Simulation summary

Calculations on Ca5Ag2Au (space group I4/mcm) with r2SCAN yield an absorption of a small sphere in water (400 to 700 nm) of 49 μm²/μm³ and an absorption of a small sphere in water (700 to 1350 nm) of 4.8 μm²/μm³.
Calculations on Eu1 H6 Na1 Rh1 (space group F-43m) with HSE06 yield a calculated band gap of 1.49 eV.